We ran PBEsol on the band of the Si-O stretch of OH bonded to Hf and Si (mixed with the motion of the slab's own bonds; one mode per cell) at the reacting site before the step O-HfCl3* + H2O → O-HfCl2(OH)* + HCl (earlier: HfCl4 binds at O-H and loses Cl as HCl) on hydroxylated (101) face of α-cristobalite SiO₂ with 4.9 OH nm⁻² present as single silanols (A_cell = 1.6 nm²) and found that its mean bond distance of the stretching bonds is 1.685 Å.
We ran r2SCAN+rVV10 on the band of the Si-C stretch of CH3 bonded to Si (mixed with the wag of SiH2 bonded to C and Ge; one mode per cell) at the reacting site after the step SiH3CH3(g) → SiH2CH3* + H* (at the two atoms of one dimer (bare Ge and bare Ge)) on otherwise H-covered Si(001)-2×1 (2.4 nm² cell) (remark: the product may have lower forms) and found that its mean bond distance of the stretching bonds is 1.869 Å, its Cartesian IFC between the bonded atoms in the bond direction is 14.4 eV/Å² and its assigned motion's contribution to the vibrational band is 61 %.